gaseous Hdmap, name: 1-dimethylamino-2-propanol by binary-encounter-Bethe (BEB) theory on G0W0 levels//ωB97X-D3(BJ) (remark: this method missed its lab check) => maximum total electron ionization cross section σ_max 18.7 Å²
aqueous cleavage of the Ti-N bond of Ti(NH2)3-NHTi(NH2)3 (a cluster model of a nitrogen-rich nitride of Ti) by HO2⁻ (keeping its O-O bond), 3 additional explicit waters, etchant concentration 1 mol/L, via initial coordination of the entering group to the metal by PBE0-D3(BJ)/SMD//B3LYP-D4 (remark: this method missed its lab check; the change with temperature is unreliable; the metal has fewer neighbors than in many solids, so may react far more easily than its film; the metal may hold too few waters; ωB97M-V's barriers on metals are below measured ones; forms with a further bridge, which can be much lower, were left out) => common logarithm of the transition-state theory (TST) rate per bond per second in 1 molar etchant at 80 °C 7.4
PH3 adsorbed on Co(0001), with a full layer of H in fcc hollows, coverage 1.19 per nm², intact by vdW-DF2 (remark: not checked against measurements) => adsorption energy, defined as E(adsorbate/surface) − E(surface) − E(free adsorbate) 0.01 eV
wurtzite aluminum nitride, carbon–germanium defect pair (C(N)–Ge(Al)), charge -1, spin 1/2, about Cs symmetry, nucleus: Al with 4 N at 1.88 to 1.90 Å, 5.23 Å from the atom with the most spin, mean of 2 alike by DD-PBE0 on HSE06 geometries (remark: this charge is never the stable one; the isotropic part lacks core polarization) => a_iso(²⁷Al) 11.6 MHz, axial part b of the aluminum-27 hyperfine interaction (A∥ = A_iso + 2b) 0.43 MHz
gaseous NiF(iPr-amd), name: (N,N'-diisopropylacetamidinato)fluoronickel by G0W0@ωB97X-D3(BJ)//ωB97X-D3(BJ) (remark: not checked against measurements) => negative of the energy of occupied level 49 relative to vacuum, counted from the highest, degenerate levels grouped 33.4 eV
bare (-111) surface of monoclinic HfO₂, O atom (bonded to C, and to Hf of the surface; O-C 1.19 Å, O-surface Hf 2.32 Å) of intact adsorbed CoCp(CO)2, areal coverage of 0.76 per square nanometer by HSE06 ΔSCF on r2SCAN+rVV10 geometries (remark: not checked against measurements) => core-level O 1s binding-energy shift (relative to O bonded to C in gaseous CoCp(CO)2) -0.94 eV
N on Si's site with added H near the interface of pseudomorphic Si0.75Ge0.25 on Si(001), located in Si, interface 1 at a distance of 7.2 Å by hybrid DFT (HSE06) (remark: one site in one model; not checked against measurements) => binding energy (positive if bound) relative to interstitial H 6.8 Å into the Si (Fermi level at the VBM of Si0.75Ge0.25) 1.58 eV, binding energy (positive if bound) relative to interstitial H 6.8 Å into the Si (Fermi level at mid-gap of Si0.75Ge0.25) 2.23 eV, binding energy (positive if bound) relative to interstitial H 6.8 Å into the Si (Fermi level at the CBM of Si0.75Ge0.25) 1.62 eV
OsAl (Pm-3m), Si migration by the vacancy mechanism, on Al's site, paired with a vacancy of Al by optB86b-vdW on r2SCAN geometries (remark: the same calculation in r2SCAN missed its lab check; an upper bound) => Q at fixed vacancy concentration 3.44 eV